| compound | space group | case | method | remark | result |
|---|---|---|---|---|---|
| RuCo2Ni2Al5 | Amm2, orthorhombic | - | DFT-PBEsol | - | enthalpy of formation -0.64 eV/atom |
| In5GaSb6 | P2, monoclinic | neutral Sb vacancy (next to 4 In), relative to the pure elements, supercell of 24 atoms | AM05 | doubtful: it includes the strain energy of another functional's geometry | E_form 2.33 eV |
| MnRh6CdIn4 | Cmmm | - | DFT-PBEsol | - | mean atomic volume 15.7 A^3/atom |
| Sc5GeSe5 | P-1, triclinic | neutral native Sc interstitial, relative to the pure elements, supercell of 33 atoms | r2SCAN+rVV10 | doubtful: it includes the strain energy of another functional's geometry | E_form -1.60 eV |
| La2AgSn2 (100) surface | P4/mbm, tetragonal | 7.6 Å thick film | DFT-HSE06 | doubtful: it includes the strain energy of another functional's geometry | surface energy per unit area 0.92 J m-2 |
| tetradymite-type Bi2Te2Se | - | As-for-Bi substitution, site fraction 1/14 | rVV10 | - | substitution energy 0.71 eV |
| Ir4MgZnAl2 | I4/mmm | - | DFT-HSE06 | doubtful: it includes the strain energy of another functional's geometry | mixing energy relative to Ir2ZnAl and Ir2MgAl in the P4/mmm structure -4.946 meV/atom |
| ScZrCo2 | Fm-3m, cubic | - | DFT-PBEsol | - | spin polarisation in the vicinity of the Fermi level 6.50 % |
| SrPt2GaAl | I-4m2, tetragonal | Co-for-Pt substitution, site fraction 1/10 | DFT (LDA) | - | density of states N(E) averaged over approximately E_F ± 0.4 eV 0.513 states/eV per atom |
| NbWMo2C2 | P21, monoclinic | - | HISS | - | density of states N(E) averaged over approximately E_F ± 0.4 eV 0.368 states/eV per atom |
| ordered In0.6Ga0.4P0.4Sb0.6 | C2, monoclinic | Ni-for-Ga substitution, site fraction 1/6 | DFT-HSE06 | - | substitution energy 1.71 eV |
| OsInO4 | P21/c, monoclinic | - | DFT-r2SCAN | - | density 8.545 g cm⁻³; mean distance to the closest neighbouring atom 1.982 Å; lattice parameter along the a axis 5.744 Å; lattice parameter b 4.727 Å; unit cell dimension c 5.634 Å; β (conventional cell) 110.3 degrees |
| HfP2O6Cl2 | P-3m1, trigonal | - | r2SCAN+D3(BJ) | doubtful: two programs disagree under rev-vdW-DF2 | hole eff. mass (directional harmonic avg.) 4.605 m0 |
| TiTa4NbC6 | P3m1, trigonal | neutral Ta-on-Nb antisite, 48-atom simulation cell | r2SCAN+rVV10 | - | density of states N(E) averaged over approximately E_F ± 0.4 eV 0.308 states/eV per atom |
| Cu2SnTe3 (100) surface | Imm2, orthorhombic | 6.5 Å thick film | DFT (LDA) | - | density of states N(E) averaged over approximately E_F ± 0.2 eV 0.432 states/eV per atom |
| CaY6Se8 | Fm-3m, cubic | neutral Se vacancy (6-fold site), 60-atom simulation cell | DFT-r2SCAN | doubtful | density of states N(E) averaged over approximately E_F ± 0.4 eV 0.348 states/eV per atom |
| PdCu4Zn5 (110) surface | P4/mmm, tetragonal | 6.3 Å thick film | DFT-r2SCAN | doubtful: the cells may differ in a second way, such as a distortion that only some of them made, so their differences needn't come from the stated change | surface energy per unit area 1.30 J m-2 |
| ordered InP0.25As0.75 (100) surface | Pmn21, orthorhombic | 10.7 Å thick film | r2SCAN+D3(BJ)-ATM+SOC | doubtful: it includes the strain energy of another functional's geometry | surface energy per unit area 0.73 J m-2 |
| CoNiCu2 | P-6m2, hexagonal | Fe-for-Ni substitution, site fraction 1/9 | DFT-r2SCAN | doubtful | total spin magnetic moment of the cell 22.18 μ_B |
| SrPbBaBN3 | I4/mmm, tetragonal | - | MN15 | - | calculated band gap 2.26 eV |
| TiNbSi4 | C2/m | - | PET-OMAD-S (machine-learned potential) | - | bulk modulus 144 GPa |
| Y4Pd3Cu | Pmm2, orthorhombic | neutral native Pd interstitial, 32-atom simulation cell | DFT (LDA) | - | density of states N(E) averaged over approximately E_F ± 0.4 eV 0.673 states/eV per atom |
| Y6AuAg5 | P2/m | Ca substituting for Y (14-fold site), 1 in 12 | DFT-r2SCAN | - | substitution energy 0.13 eV |
| Rh2In2Sn (100) surface | P4/mbm, tetragonal | 10.6 Å thick film | HISS+SOC | - | calculated band gap 0.00 eV |
| InAl2BP4 | R3m, rhombohedral | Si-for-Al substitution (site 1 of 2), site fraction 1/8 | OFR2 | - | substitution energy 1.56 eV |
| MgVRu2 | P4/mmm, tetragonal | neutral Ru vacancy, 32-atom simulation cell | r2SCAN+rVV10 | - | density of states N(E) averaged over approximately E_F ± 0.4 eV 0.665 states/eV per atom |
| Ba2Au3 | R-3m, rhombohedral | neutral Ba vacancy, Au-rich limit, 35-atom supercell | TM | doubtful: it includes the strain energy of another functional's geometry | E_form 2.09 eV |
| FeRh2Al8 | - | thin (001)-oriented layer, approximately 11 Å thick, indexed in the ordered unit cell, with In on the outermost Al sites | DFT-r2SCAN | doubtful | work function Φ 4.42 eV |
| Zr4AuC2As | P-6m2, hexagonal | Mo-for-Zr substitution (site 2 of 2), site fraction 1/16 | DFT-HSE06 | - | substitution energy 1.58 eV |
| EuFe4Al8 | I4/mmm, tetragonal | neutral interstitial O, relative to the pure elements, supercell of 26 atoms | DFT-HSE06 | doubtful: it includes the strain energy of another functional's geometry | E_form -1.68 eV |
| SrB6 | Pm-3m | Ca substituting for Sr, 1 in 8 | DFT (LDA) | doubtful: it includes the strain energy of another functional's geometry | substitution energy 0.42 eV |
| Cs2TlRuF6 | Fm-3m | (110) surface, 6.5 Å film | DFT-r2SCAN | - | valence band maximum below the vacuum level 3.85 eV |